SrMn2F6 in C2/m | PBEsol+DMFT (remark: not the ground state) | largest lasting moment of a d shell in the paramagnet 4.920 μB | largest instantaneous moment of a d shell 4.928 μB